Computed values

DFT-r2SCAN run on In6MoO12 in #148 finished: calculated a_V (lowest direct gap) = -3.12 eV, bulk modulus −V(∂P/∂V) = 172 GPa
DFT-r2SCAN run on Ag2CuO4P in #1 finished: calculated a_V (lowest direct gap) = 1.45 eV, bulk modulus −V(∂P/∂V) = 74.2 GPa
DFT-r2SCAN run on As2Cu3O8 in #2 finished: calculated a_V (lowest direct gap) = 0.93 eV, d ln M/d ln V = 0.03, bulk modulus −V(∂P/∂V) = 49.5 GPa
r2SCAN+rVV10 run on C14H10Au2CuN6 in P21/c finished: calculated a_V (lowest direct gap) = 2.02 eV, bulk modulus −V(∂P/∂V) = 14.2 GPa
DFT-r2SCAN run on ordered Rb0.5Na0.5ZnP in #164 finished: calculated a_V (lowest direct gap) = -4.17 eV, bulk modulus −V(∂P/∂V) = 36.8 GPa
DFT-r2SCAN run on MgO6WZr in #102 finished: calculated a_V (lowest direct gap) = -3.09 eV, bulk modulus −V(∂P/∂V) = 179 GPa
r2SCAN+U run on CaLa2CoO6 in P21/c finished: calculated a_V (lowest direct gap) = 1.95 eV, d ln M/d ln V = 1.74, bulk modulus −V(∂P/∂V) = 144 GPa
r2SCAN+rVV10 run on C10H4Br4N2 in #2 finished: calculated a_V (lowest direct gap) = 1.69 eV, bulk modulus −V(∂P/∂V) = 9.6 GPa
DFT-r2SCAN run on GdPtF7 in P21/c finished: calculated a_V (lowest direct gap) = -2.18 eV, d ln M/d ln V = 0.00, bulk modulus −V(∂P/∂V) = 50.7 GPa
DFT-r2SCAN run on C6N9Nd in #63 (remark: 4f levels left out) finished: calculated a_V (lowest direct gap) = -0.39 eV, bulk modulus −V(∂P/∂V) = 22.4 GPa
DFT-r2SCAN run on Fe7Se8 in P3121 finished: calculated a_V (lowest direct gap) = 2.26 eV, d ln M/d ln V = 0.35, bulk modulus −V(∂P/∂V) = 66.7 GPa
DFT-r2SCAN run on Cl2O7Sm2Ta2 in #12 (remark: 4f levels left out) finished: calculated a_V (lowest direct gap) = -3.09 eV, bulk modulus −V(∂P/∂V) = 135 GPa
DFT-r2SCAN run on CuInHfS3 in Cmcm finished: calculated a_V (lowest direct gap) = 5.53 eV, bulk modulus −V(∂P/∂V) = 39.6 GPa
r2SCAN+rVV10 run on As2Se3 in #166 finished: calculated a_V (lowest direct gap) = 4.67 eV, bulk modulus −V(∂P/∂V) = 34.4 GPa [experimental value: As2Se3 (amorphous): bulk modulus 14.038 GPa (298 K, isothermal, ultrasonic interferometry)]
r2SCAN+rVV10 run on C4H14Ga2N2Se5 in C2/c finished: calculated a_V (lowest direct gap) = 2.31 eV, bulk modulus −V(∂P/∂V) = 16.5 GPa
r2SCAN+U run on BaV2MoO8 in C2/m finished: calculated a_V (lowest direct gap) = 1.09 eV, d ln M/d ln V = 0.18, bulk modulus −V(∂P/∂V) = 71.0 GPa